Computed values

HISS predicts that Ga vacancy point defect near the junction of GaN(0001) and Al₀.₂₅Ga₀.₇₅N lattice-coherent with it in the plane (1.0 Å into the GaN from interface 1 (Ga-face (0001) GaN against Al₀.₂₅Ga₀.₇₅N), site bonded to 4 N) (remark: one site in one model; a metastable level in HSE06; a broken-symmetry spin state; the same calculation in HSE06 missed its lab check) has a trap energy ET − EV for the +1/0 transition, with respect to the GaN valence band of 1.33 eV.